When a substitutional Au impurity (AuGe) in Ge-I (at the measured lattice, charge 0, spin 1/2, about Cs symmetry, nucleus: Ge with 4 Ge at 2.44 to 2.45 Å, 4.0 Å from the atom with the most spin, mean of 2 alike) is calculated with HSE (remark: sensitive to the k-mesh; the isotropic part lacks core polarization), the germanium-73 hyperfine tensor eigenvalue closest to zero is -3.51 MHz, the ⁷³Ge principal hyperfine coupling constant of intermediate magnitude is -3.57 MHz and the principal component of A(⁷³Ge) with the largest absolute value is -6.74 MHz.